- Cd₂MgS₃ (P3m1): PET-OMAD-S (machine-learned potential) bulk modulus 58 GPa
- antifluorite Li₂Te, uniaxially strained by -1.2% along [111]: PBEsol on HSE06 bands + SOC electron mobility at 300 K (mean over directions) 126.9 cm²/(V s), electron mobility at 300 K (along the stress) 128.2 cm²/(V s), electron mobility at 300 K (across the stress, on average) 126.2 cm²/(V s), hole mobility at 300 K (mean over directions) 55.46 cm²/(V s), hole mobility at 300 K (along the stress) 82.96 cm²/(V s), hole mobility at 300 K (across the stress, on average) 41.70 cm²/(V s)